[DFT-LDA] CuI, isolated sheet: electron affinity = 2.78 eV
[GGA-PBEsol] SnO, isolated sheet, +3% uniaxial strain along a shortest lattice vector: electron affinity = 2.57 eV